{"compound": "tetragonal CaY2SnN", "space_group": "P4/mmm, No. 123", "system": "neutral Y-on-Ca antisite, 30-atom cell, from the pure elements", "method": "DFT-PBEsol", "defect formation enthalpy ΔHf [eV]": -0.18}
{"compound": "Sc6SiAs2Se3", "space_group": "C2/m", "system": "neutral As vacancy, 36-atom cell, from the pure elements", "method": "DFT (r2SCAN)", "defect formation enthalpy ΔHf [eV]": 3.93}
{"compound": "hexagonal Ni2Ge", "space_group": "P-62m, No. 189", "system": "neutral missing Ni atom (12-fold site), 27-atom cell, Ge-rich", "method": "DFT (LDA)", "remark": "doubtful: it includes the strain energy of another functional's geometry", "defect formation enthalpy ΔHf [eV]": 0.40}
{"compound": "monoclinic CaPd6In6", "space_group": "C2/m, No. 12", "system": "neutral Pd-on-In antisite (14-fold site), 26-atom cell, from the pure elements", "method": "hybrid DFT (HSE06)", "remark": "doubtful: it includes the strain energy of another functional's geometry", "defect formation enthalpy ΔHf [eV]": 0.43}
{"compound": "MgTl2SnTe4", "space_group": "I-42m", "system": "neutral Sn vacancy, 32-atom cell, from the pure elements", "method": "DFT (r2SCAN)", "defect formation enthalpy ΔHf [eV]": 2.55}
{"compound": "Ta2Nb5", "space_group": "I4/mmm", "system": "neutral Ta vacancy, 35-atom cell, Nb-rich", "method": "hybrid DFT (HSE06)", "remark": "doubtful: it includes the strain energy of another functional's geometry", "defect formation enthalpy ΔHf [eV]": 3.08}
{"compound": "monoclinic Mg2Pb5S7", "space_group": "C2/m, No. 12", "system": "neutral missing S atom (site 3 of 4), 42-atom cell, from the pure elements", "method": "DFT (LDA)", "remark": "doubtful: it includes the strain energy of another functional's geometry", "defect formation enthalpy ΔHf [eV]": 2.35}
{"compound": "rhombohedral Ti4CrN5", "space_group": "R-3m, No. 166", "system": "neutral missing Ti atom (site 1 of 2), 40-atom cell, from the pure elements", "method": "MACE-MPA-0 (machine-learned potential)", "defect formation enthalpy ΔHf [eV]": 3.12}
{"compound": "triclinic Sc5O2", "space_group": "P-1, No. 2", "system": "neutral missing O atom, 28-atom cell, Sc-rich", "method": "MS-B86bl", "remark": "doubtful: it includes the strain energy of another functional's geometry", "defect formation enthalpy ΔHf [eV]": 0.04}
{"compound": "monoclinic Zr4BN2", "space_group": "P2_1/m, No. 11", "system": "neutral N interstitial, 28-atom cell, from the pure elements", "method": "SevenNet-0 (machine-learned potential)", "defect formation enthalpy ΔHf [eV]": -2.33}
{"compound": "rhombohedral La2AsTe", "space_group": "R-3m, No. 166", "system": "neutral missing As atom, 28-atom cell, from the pure elements", "method": "MACE-MPA-0 (machine-learned potential)", "defect formation enthalpy ΔHf [eV]": 4.13}
{"compound": "rhombohedral V4Mo3", "space_group": "R-3m, No. 166", "system": "neutral missing vanadium atom (site 1 of 2), 28-atom cell, V-rich", "method": "DFT-PBEsol", "defect formation enthalpy ΔHf [eV]": 3.51}
{"compound": "orthorhombic GaB4P5", "space_group": "Imm2, No. 44", "system": "neutral missing P atom (next to 2 B and 2 Ga), 30-atom cell, from the pure elements", "method": "DFT (r2SCAN)", "defect formation enthalpy ΔHf [eV]": 2.06}
{"compound": "TiNb2Ge2", "space_group": "P4/mbm", "system": "neutral Nb vacancy, 30-atom cell, from the pure elements", "method": "DFT-PBEsol", "defect formation enthalpy ΔHf [eV]": 2.55}
{"compound": "D019 TiAl3", "system": "neutral missing Ti atom, 48-atom cell, Al-rich", "method": "DFT (r2SCAN)", "defect formation enthalpy ΔHf [eV]": -0.27}
{"compound": "trigonal HfPt4Se10", "space_group": "P-3m1, No. 164", "system": "neutral missing Se atom (site 3 of 5), 45-atom cell, from the pure elements", "method": "r²SCAN+D3(BJ)-ATM", "remark": "doubtful: it includes the strain energy of another functional's geometry", "defect formation enthalpy ΔHf [eV]": 1.97}
{"compound": "orthorhombic Ca3Pt2Rh2Ge4", "space_group": "Immm, No. 71", "system": "neutral missing Ge atom (3-fold site), 33-atom cell, from the pure elements", "method": "DFT-PBEsol", "defect formation enthalpy ΔHf [eV]": 1.89}
{"compound": "trigonal BaBe2ZnB2O6F2", "space_group": "P-3, No. 147", "system": "neutral B-on-Be antisite, 42-atom cell, from the pure elements", "method": "optPBE-vdW", "remark": "doubtful: it includes the strain energy of another functional's geometry", "defect formation enthalpy ΔHf [eV]": 4.63}
{"compound": "In5N2PAs2", "space_group": "Imm2", "system": "neutral In vacancy (next to 2 As and 2 P), 30-atom cell, from the pure elements", "method": "DFT-PBEsol", "defect formation enthalpy ΔHf [eV]": 2.68}
{"compound": "rhombohedral Ca4RhAu3", "space_group": "R-3m, No. 166", "system": "neutral missing Au atom (8-fold site), 32-atom cell, from the pure elements", "method": "DFT-PBEsol", "remark": "doubtful", "defect formation enthalpy ΔHf [eV]": 1.12}
{"compound": "orthorhombic Pb6SnS7", "space_group": "Immm, No. 71", "system": "neutral Sn-on-Pb antisite (site 3 of 3), 28-atom cell, from the pure elements", "method": "SCAN", "remark": "doubtful: it includes the strain energy of another functional's geometry", "defect formation enthalpy ΔHf [eV]": 0.54}
{"compound": "tetragonal Ca2ZnNSb", "space_group": "P4/mmm, No. 123", "system": "neutral Zn-on-Ca antisite, 30-atom cell, from the pure elements", "method": "MACE-MPA-0 (machine-learned potential)", "defect formation enthalpy ΔHf [eV]": 2.84}
{"compound": "MgZn6O7", "space_group": "Imm2", "system": "neutral O vacancy (site 2 of 4), 28-atom cell, from the pure elements", "method": "DFT (r2SCAN)", "defect formation enthalpy ΔHf [eV]": 4.61}
{"compound": "InNbO3", "system": "neutral missing In atom in a sheet, 30-atom cell, from the pure elements", "method": "DFT (r2SCAN)", "defect formation enthalpy ΔHf [eV]": 1.43}